First-principles data

CsCa(CO3)2 [C2/c]
functional: r²SCAN
mean Bader basin volume (Cs): 35.0 Å³
mean Bader basin volume (Ca): 12.3 Å³
mean Bader basin volume (C): 3.1 Å³
mean Bader basin volume (O): 17.3 Å³

monoclinic Cu<sub>2</sub>Mn<sub>3</sub>O<sub>8</sub> [C2/m]
functional: r²SCAN+U
elastic constant (C11): 210 GPa
elastic constant (C12): 82.9 GPa
elastic constant (C13): 111 GPa
elastic constant (C22): 373 GPa
elastic constant (C23): 105 GPa
elastic constant (C33): 295 GPa

Mg4NiSb [Immm]
functional: r²SCAN
electrons per atom (filled shells, Ni 3d): 9.1
band centre from the Fermi level (filled shells, Ni 3d): -2.06 eV
electrons per atom (filled shells, Sb 5s): 1.9
band centre from the Fermi level (filled shells, Sb 5s): -9.99 eV
electrons per atom (filled shells, Sb 5p): 4.7
band centre from the Fermi level (filled shells, Sb 5p): -3.45 eV

Rb2CuScBr6 [Fm-3m]
functional: r²SCAN + spin-orbit coupling
valence spin splitting: 0.00 meV
valence spin splitting coefficient α: 0.00 eV Å
conduction split off energy: 0.034 eV
conduction spin splitting: 0.00 meV
conduction spin splitting coefficient α: 0.00 eV Å